crystal; space group; case; functional; remark; result; measured
tetragonal PdNi4AlP; P4/mmm; -; rVV10; -; density of states within about 0.4 eV of the Fermi level 0.303 states/eV per atom; -
NaSrVF6; P312; neutral F vacancy, 27-atom cell, from the pure elements; HSE06 hybrid DFT; doubtful: it includes the strain energy of another functional's geometry; formation energy 5.94 eV; -
hcp nickel; -; (11-20) slab, 7.3 Å slab; GGA-PBEsol; -; work function 4.59 eV; Ni (Fm-3m): work function = 5.01 eV (outgassed surface, photoelectric threshold)
Ag2AsSe3; Imm2; -; PET-MAD-S 1.6 (machine-learned potential); -; volume 25.8 Å³ per atom; -
tetragonal NbCoAl5; P4/mmm; Ir at the Co position, 1 out of 4; r2SCAN meta-GGA; -; "lattice constant a 4.073 Å; lattice constant c 6.526 Å; mean distance from the doped site to its 8 nearest neighbours 2.480 Å; change in volume per atom 1.790 %"; -
cubic Li2PtAl; F-43m; (110) slab, 6.4 Å slab; HSE12s; -; work function 3.78 eV; -
L12 TiPd3; -; -; optB88-vdW; -; density of states within about 0.4 eV of the Fermi level 0.892 states/eV per atom; -
hexagonal Ta4VN5; P-6m2; -; HSE06 hybrid DFT; -; density of states within about 0.4 eV of the Fermi level 0.040 states/eV per atom; -